Simulation summary

## YHf2B6 (R-3m)
PET-OMAD-S (machine-learned potential) results
bulk modulus: 208 GPa

## rhombohedral CaPbTe<sub>2</sub> (R-3m)
PBEsol results
bulk modulus: 42 GPa

## cubic Te<sub>3</sub>Se<sub>5</sub> (Pm-3m)
WC results
bulk modulus: 71 GPa

## rhombohedral ordered In<sub>0.2</sub>Ga<sub>0.4</sub>Al<sub>0.4</sub>Sb (R3m)
PET-OMAD-S (machine-learned potential) results
bulk modulus: 48 GPa

## trigonal ZrTiVN<sub>3</sub> (P3m1)
r²SCAN results
bulk modulus: 283 GPa

## Ti2MoWS8 (Pm)
GFN1-xTB (tight binding) results
remark: doubtful: it relaxed to a cell whose proportions differ from the given one's by over 8%
bulk modulus: 56 GPa

## fcc copper
PBEsol results
bulk modulus: 166 GPa
experiment: bulk modulus 131 GPa (approximate)

## tetragonal ordered Na<sub>0.5</sub>Li<sub>0.5</sub>H (P4/mmm)
PET-OMAD-S (machine-learned potential) results
bulk modulus: 36 GPa